First-principles data

r2SCAN+U predicts that Na3Cu2IrO6 (C2/m) has a mean Bader basin volume (Na) of 7.6 Å³, a mean Bader basin volume (Cu) of 9.7 Å³, a mean Bader basin volume (Ir) of 11.6 Å³ and a mean Bader basin volume (O) of 12.8 Å³.
r²SCAN predicts that the V-Ru-Rh compound VRu2Rh (P4/mmm) has a resistivity times mean free path along worst axis of 5.73 ×10⁻¹⁶ Ω m².
r²SCAN gives YBO2Te (Cmc21) a theoretical least direct gap of 2.24 eV and a theoretical band gap with spin-orbit coupling of 1.58 eV.
r²SCAN predicts that LiGd2AsS2 (Immm) has an energy above hull of 48 meV/atom, a cohesive energy of 4.98 eV/atom and a density of 5.43 g/cm³.